SevenNet-l3i5 (machine-learned potential) predicts that IrMn$_{3}$Sc$_{2}$ (space group R$\bar{3}$m) has a lowest optical-branch frequency at the BZ center (negative for an imaginary mode) of -72.60 cm^-1.
DFT (PBEsol) predicts that Pr2Zn2Al4SiGe (space group Amm2) has a density of 5.578 g/cm3, an average nearest-neighbor distance of 2.581 Å, a unit-cell edge length a of 5.829 Å, a lattice parameter b of 5.873 Å, a length of lattice vector c of 10.80 Å and an average Pr-site bond length (16 nearest neighbors) of 3.283 Å.
HSE06 hybrid DFT predicts that In$_{2}$Mg$_{3}$AgLa (space group P$\bar{4}$m2) has a formation enthalpy of -0.3 eV per atom.
r2SCAN meta-GGA predicts that Al$_{2}$AuLiS$_{4}$ (space group I$\bar{4}$) has a hole effective mass (harmonic mean over directions) of 1.506 m₀.
DFT (PBEsol) gives Al$_{2}$CaO$_{4}$ (space group P6$_{3}$22) a formation enthalpy of -3.0 eV per atom. As measured, Al2CaO4 (monoclinic, P21/c) has a formation enthalpy of -2323 kJ/mol.
PET-OMat-S (machine-learned potential) predicts that Ag$_{4}$SiGeTe$_{6}$ (space group Cm) (remark: without LO-TO splitting) has an ω$_{max}$(Γ) of 330 cm^-1.
r2SCAN meta-GGA gives TaLi$_{7}$O$_{6}$ (space group R3) a calculated minimum direct energy gap of 5.239 eV.
DFT-LDA predicts that Al$_{4}$Ir$_{5}$RuMo$_{2}$ (space group I4/mmm) (+1.6% uniaxial strain along [100], other dimensions held) has a calculated E$_{gap}$ of 0.0 eV.